Calculated properties

crystal, symmetry, case, functional, result
Sr3Ti2SnO9, P4/mmm, "+4.5% equibiaxial strain in (001), other strain components zero", DFT (PBE), mean NN distance 2.193 angstrom; min. Sn–1NN distance 2.093 angstrom; first-shell Sn bond distance (max.) 2.098 angstrom
LiAlH4, I41/a, "+2% uniaxial strain along [001], other dimensions held", DFT (PBEsol), mean NN distance 1.714 angstrom; min. Li–1NN distance 2.014 angstrom; first-shell Li bond distance (max.) 2.152 angstrom
InAl2As3, Imm2, keeping the InAl2P3 lattice, DFT (PBEsol), mean NN distance 2.393 angstrom; ⟨d⟩ from the As site to its 4 NNs 2.427 angstrom
CaSrTi2O6, Pmm2, "+2.25% uniaxial strain along [100], other dimensions held", DFT (PBE), mean NN distance 2.022 angstrom; min. Ca–1NN distance 2.424 angstrom; first-shell Ca bond distance (max.) 2.432 angstrom
HgZn3S4, Pm, "+3% equibiaxial strain in (010), other strain components zero", DFT (r2SCAN), mean NN distance 2.403 angstrom; min. Zn–1NN distance 2.345 angstrom; first-shell Zn bond distance (max.) 2.433 angstrom
SrLaFeTiO6, F-43m, "under uniaxial strain of +1.5% in the [111] direction, other dimensions fixed", DFT (PBEsol), mean NN distance 2.061 angstrom; min. Sr–1NN distance 2.701 angstrom; first-shell Sr bond distance (max.) 2.731 angstrom
As2STe2, Cm, keeping the Sb2STe2 lattice, r2SCAN+D3(BJ), mean NN distance 2.535 angstrom; As-site bond distance averaged over the first neighbor shell 2.722 angstrom
In4S3Te3, -, two-dimensional crystal, DFT (PBEsol), mean NN distance 2.651 angstrom; out-of-plane distance between the outermost atoms 7.067 angstrom; lattice parameter a 3.882 angstrom; cell parameter along the b axis 7.044 angstrom; ⟨d⟩ from the In site to its 6 NNs 2.849 angstrom
InGa2AlO6, Cm, "under uniaxial strain of +3% in the [010] direction, other dimensions fixed", DFT (PBEsol), mean NN distance 1.890 angstrom; min. O–1NN distance 1.833 angstrom; first-shell O bond distance (max.) 2.219 angstrom
GeSc2Te4, -, "two-dimensional crystal, -2.4% equibiaxial in-plane strain", rev-vdW-DF2, mean NN distance 2.820 angstrom; out-of-plane distance between the outermost atoms 11.26 angstrom; min. Te–1NN distance 2.753 angstrom; first-shell Te bond distance (max.) 3.001 angstrom
MgTiO3, R3c, keeping the MgHfO3 lattice, DFT (PBE), mean NN distance 1.927 angstrom; ⟨d⟩ from the Ti site to its 6 NNs 2.081 angstrom
antifluorite Na2Te, -, "under uniaxial strain of +2.4% in the [111] direction, other dimensions fixed", DFT (PBE), mean NN distance 3.192 angstrom; min. Na–1NN distance 3.192 angstrom; first-shell Na bond distance (max.) 3.240 angstrom